Computed values

Q: What does DD-RSH-CAM give for a neutral S vacancy (site 4 of 4) in CaB2S4 (Cc) (42-atom cell)?
A: The theoretical widest gap near the Fermi level is 3.947 eV and the theoretical gap between filled and empty levels is 3.947 eV.